Simulation summary

With PBEsol, we obtain for carbon (C) (Fd-3m, No. 227) (under uniaxial tension along [110], all other stress components relaxed) (remark: not checked against measurements; in r2SCAN an instability sets in before the peak) an engineering tensile strain at the peak stress of 25 %.